Computed values

r2SCAN run on Na3Zr4Se7 [R3] finished: formation energy per atom = -1.44 eV atom⁻¹
r2SCAN run on BeGeAs2 [I-42d] finished: magnetic moment per atom = 0.00 Bohr magnetons per atom
r2SCAN+rVV10 run on TmTh2Pt2AgSn3 [Imm2] finished: G = 46 GPa, Young's modulus = 120 GPa
r2SCAN run on CuZnSe2 [P-4m2] finished: formation energy per atom = -0.50 eV atom⁻¹
r2SCAN run on Cs3Al3Ti4SiO16(111) surface [P-42m] (remark: may be polar) finished: surface energy γ = 0.97 J m⁻²
r2SCAN+D4 run on La2Sc2TeSe5 [Amm2] finished: minimum optical vibrational frequency = 56 cm-1, max. Gamma-point phonon frequency (incl. LO/TO splitting) = 298 cm-1, total hyperbolic bandwidth = 182 cm-1, frequency of the softest polar mode = 56 cm-1
r2SCAN run on BaAgTiSbO6 [F-43m] finished: V/N = 12.5 Å³/atom
r2SCAN run on HfZn2As2I2 [P-3m1] finished: formation energy per atom = -0.57 eV atom⁻¹
r2SCAN+rVV10 run on CuGa3As2Te2 [P-4m2] finished: B0 = 66 GPa
r2SCAN run on La4Nd2O9 [C2/m] finished: B0 = 119 GPa
r2SCAN run on Mg2ZrSnO6 [R3] finished: V/N = 11.4 Å³/atom
r2SCAN+rVV10 run on GeS [P21/m] finished: mass density = 4.16 g/cm3, energy relative to competing phases = 32 meV atom⁻¹, cohesive energy = 3.82 eV atom⁻¹; vs experiment: GeS (Pnma): cohesive energy 715 kJ/mol, or 3.71 eV per atom (heats of formation); GeS (amorphous): density 3.31 g/cm³ (red-brown form, specific gravity)
r2SCAN+rVV10, for the best-conducting or the mean polarisation run on Sr3YO4 [C2/m] finished: lowest plasmon excitation energy (polarization-averaged or polarized along the best-conducting direction) = 2.15 eV
r2SCAN run on NbPtGe [Pnma] finished: V/N = 16.0 Å³/atom
r2SCAN+rVV10 run on TcF4 [I4/mmm], temperature: 300 (remark: without scattering by spins) finished: lattice thermal conductivity along the most conductive direction at room temperature (BTE, r2SCAN) = 9.77 W/mK, Tr(κL)/3 of the isotopically pure material at room temperature (BTE, r2SCAN functional) = 7.48 W/mK, κL along a at room temperature (BTE, r2SCAN) = 9.77 W/mK, κL along b at room temperature (r2SCAN, phonon BTE) = 9.77 W/mK, lattice contribution to the c-axis thermal conductivity at room temperature from Boltzmann transport theory at the r2SCAN level = 2.89 W/mK
r2SCAN+rVV10 run on ordered ZnTe0.8Se0.2 [P3m1] finished: G = 25 GPa, Young's modulus = 65 GPa